Computed values

formula	space group	system	method	work function [eV]
CrFeSb2 (chromium iron antimonide)	P-3m1	(10-10)-oriented surface, 3.4 Å thick film	PBEsol	4.8